Calculated properties

[ωB97M-V/SMD//B3LYP-D4] third intermediate in the aqueous cleavage of the Si-N bond of Si(NHSiH3)3-NH2 (a cluster model of silicon nitride) by water (helped by H3PO4), 3 further explicit waters, etchant at 1 mol/L, associative path; at this point: adduct: Si-N Wiberg bond order (bond to the leaving group) = 0.44, intrinsic atomic orbital charge on the central Si = 1.69 e, intrinsic atomic orbital charge on the leaving N = -0.74 e
[ωB97M-V/SMD//B3LYP-D4] second intermediate in the aqueous cleavage of the Si-N bond of Si(SiH3)(NH2)2-NHSiH3 (a cluster model of silicon-rich nitride) by HF2⁻, 3 further explicit waters, etchant at 1 mol/L, associative path; at this point: adduct: Si-N Wiberg bond order (bond to the leaving group) = 0.59, intrinsic atomic orbital charge on the central Si = 1.51 e, intrinsic atomic orbital charge on the leaving N = -1.16 e
[ωB97M-V/SMD//B3LYP-D4] the first transition state in the aqueous cleavage of the Si-N bond of Si(NHSiH3)2F-NHSiH3 (a cluster model of silicon nitride) by HF with HCl, 3 further explicit waters, etchant at 1 mol/L, its parts already together, associative path; at this point: Si-F forms: Si-N Wiberg bond order (bond to the leaving group) = 0.56, intrinsic atomic orbital charge on the central Si = 1.87 e, intrinsic atomic orbital charge on the leaving N = -0.96 e, Si-F Wiberg bond order (forming bond) = 0.05
[ωB97M-V/SMD//B3LYP-D4] intermediate formed during Si–N scission of Si(CH3)(NH2)2-NHSiH3 (SiCN model cluster) by OH⁻ in water, 3 further explicit waters, etchant at 1 mol/L, associative path; at this point: adduct: Si-N Wiberg bond order (bond to the leaving group) = 0.72, intrinsic atomic orbital charge on the central Si = 1.64 e, intrinsic atomic orbital charge on the leaving N = -1.17 e, Si-O Wiberg bond order (new bond) = 0.47